Calculated properties

formula, space group, functional, remark, result
ZnSc3HfNb5N10, No. 20, r2SCAN, -, density ρ 7.59 g/cc; formation energy with respect to competing phases 3 meV per atom; E_coh per atom 6.63 eV/atom
Li2CdGe, F-43m, r2SCAN, -, formation energy from the elements -0.3 eV/atom
PtSi2O6, No. 2, r²SCAN+rVV10, -, density ρ 5.20 g/cc; formation energy with respect to competing phases 108 meV per atom; E_coh per atom 5.80 eV/atom
KNaVMoO6, No. 129, r2SCAN, -, density ρ 4.44 g/cc; formation energy with respect to competing phases 67 meV per atom; E_coh per atom 5.24 eV/atom
ordered Fe3Ge0.5Si0.5, No. 123, r2SCAN, -, magnetic moment 1.8 μ_B/atom
W4MoSi, No. 129, r2SCAN, -, volume per atom 15 Å^3/atom
Zr2N2Te, No. 194, r²SCAN+rVV10, -, modulus of rigidity (G) 68 GPa; Young's modulus 177 GPa
Mg3MoN4, No. 42, a fit to the RPA's screening (on r²SCAN's bands), -, reciprocal screening length 1.40 Å⁻¹
Lu2NiO4, No. 36, r²SCAN+U, the magnetic order is undecided, highest magnetic moment on any atom 1.69 μB; Js 0.29 T; magnetic energy difference ΔE = E_other − EFM (lowest-energy other order) 0.0 meV per magnetic atom
Cs2Ga2(O2)(PO4)2, P-1, r²SCAN+U, -, volume per atom 17 Å^3/atom
Sr12Co4MnGa6IrAs6O18, C222, r2SCAN, -, magnetic moment 0.0 μ_B/atom
AlOF, Pnma, HSE06, -, volume per atom 10 Å^3/atom
FeV(BO3)2, No. 155, r²SCAN+U, -, density ρ 4.14 g/cc; formation energy with respect to competing phases 0 meV per atom
Ta5Ge, No. 147, r2SCAN, -, formation energy from the elements -0.2 eV/atom
FeZrO4, No. 1, r²SCAN+U, -, volume per atom 12 Å^3/atom
MnInO2(BO3), No. 143, r²SCAN+U, -, formation energy from the elements -2.1 eV/atom